Calculated properties

Task: estimate the DFT-LDA result for TaV3 (space group Fm-3m).
Answer: volume 13.7 Å³/atom

Task: estimate the GLLB-SC result for MgO (space group Fm-3m) (-1% biaxial strain in the (001) plane).
Answer: calculated band gap 8.34 eV
When unstrained MgO (rock-salt, Fm-3m) is measured, the band gap is 7.8 eV (approximate).